Calculated properties

[r2SCAN meta-GGA] MgZn3STe3 (space group Pm): E_f = -0.74 eV atom⁻¹
[BLYP] Li2GeTe3 (space group Imm2): V/N = 33.0 A^3/atom
[r2SCAN meta-GGA] BaCaAg2Sn2 (space group Imm2), -2.25% biaxial strain in the (100) plane, other dimensions held: electronic density of states near the Fermi level (within about 0.2 eV) = 0.271 states/eV per atom, elastic strain energy = 9.244 meV/atom, mean in-plane stress (negative in compression) = -2.506 GPa
[HSE06 hybrid DFT] WMo2Pt (space group Ama2): electronic density of states near the Fermi level (within about 0.2 eV) = 0.696 states/eV per atom